DFT results

Q: What does r2SCAN give for scandium antimonide (Sc₃Sb) (space group Pm3̄m, #221)?
A: The ΔHf is -0.6 eV/atom.

Task: estimate the r2SCAN result for Li₂MgGa intermetallic (space group Fm3̄m, #225).
Answer: ΔHf -0.2 eV/atom

Task: estimate the r2SCAN result for Sr₇Ti₉P₄O₁₆ (space group P4/mmm, #123).
Answer: ΔHf -2.9 eV/atom

Q: What does r2SCAN give for CaMg₃Ge₄P₈ (space group P4̄, #81)?
A: The ΔHf is -0.4 eV/atom.

Task: estimate the r2SCAN result for MgGa2 (space group Fd-3m).
Answer: ΔHf 0.0 eV/atom
As measured, MgGa2 (phase not stated) has a formation enthalpy of -0.09575 eV/atom (derived from measured fusion and liquid mixing enthalpies, fusion and mixing calorimetry).

Task: estimate the r²SCAN+rVV10 result for ordered Zr₀.₅Ti₀.₅Te₂ (space group P2/m, #10).
Answer: ΔHf -0.9 eV/atom

Q: What does r2SCAN give for Y₂Au₂Tl intermetallic (space group P4/mbm, #127)?
A: The ΔHf is -0.8 eV/atom.

Task: estimate the r2SCAN result for MgCdIn (space group P4mm).
Answer: ΔHf -0.1 eV/atom

Q: What does PBEsol give for palladium platinum hydride (Pd₂PtH₂) (space group R3m, #160)?
A: The ΔHf is -0.1 eV/atom.

Q: What does rev-vdW-DF2 give for calcium imide (space group P4/nmm, #129)?
A: The ΔHf is -0.8 eV/atom.

Task: estimate the r²SCAN+D4 result for CuHgSCl (space group Pmc2₁, #26).
Answer: ΔHf -0.5 eV/atom

Task: estimate the r2SCAN result for ScMgRh₄Pb₂ intermetallic (space group R3̄m, #166).
Answer: ΔHf -0.5 eV/atom